AuFe4Ti5 in P4/mmm was studied in TM, where its E_form equals -0.38 eV/atom. Na2BaGeSSe3 in Cmc2_1 was studied in r²SCAN, where its E_form equals -1.33 eV/atom.